Calculated properties

TASK gives Cu substituting for Au in LaAuSi [P63/mmc] (25% Cu) a near-Fermi-level density of states (DOS, window half-width ≈ 0.4 eV) of 0.389 states/eV per atom. r2SCAN meta-GGA predicts that Te substituting for Sb (site 1 of 3) in In2Al2PSb3 [P1] (sublattice concentration 1/12) has an a of 4.404 Å, a lattice parameter b of 7.614 Å, a lattice constant c of 7.593 Å, a ⟨d_NN⟩ (dopant site, 4-fold coordination) of 2.845 Å and a relative change in volume per atom of 1.048 %.